transition-state theory on rev-vdW-DF2//r2SCAN+rVV10 (no better than guessing on published processes) gives the initial uptake of bis(cyclopentadienyl)dimethylhafnium after the inhibitor bis(dimethylamino)dimethylsilane (100 Pa; a layer with a one-molecule gap in each cell wherever it stays) on bare W(110) surface versus an amorphous Si3N4 surface with 4.3 NH2 per nm² and 4.3 NH per nm² (p_precursor = 10 Pa) (remark: this method missed its lab check on sticking probabilities; first steps on ideal surfaces, not a film's selectivity; one patch of a glass that a learned potential made; the limits are for a further step that takes 1 s or no time; the slab has a lower form; this approach missed its lab check on selectivity; uptake on W(110) is rough) a log10 uptake-rate ratio, W(110) over Si3N4, at 250 °C (lower bound) of 0.5, a log10 uptake-rate ratio, W(110) over Si3N4, at 350 °C (lower bound) of -1.8, an upper limit of the log10 uptake-rate ratio W(110)/Si3N4 at 250 °C of 9.0 and an upper limit of the log10 uptake-rate ratio W(110)/Si3N4 at 350 °C of 8.7.